Computed values

3C-CSi, sulfur at the carbon position (S_C), charge +2, no free-carrier scattering, 1e20 defects/cm³
functional: HSE06 (partly with r²SCAN force constants) + T-matrix and Boltzmann transport
remark: the same calculation in r2SCAN missed its lab check on dopants that give free carriers; the defect's scattering is probably a little low; may not be converged in the phonon mesh
relative lowering of the 300 K lattice thermal conductivity: 39 %
excess thermal resistivity at room temperature: 1.2 m K/kW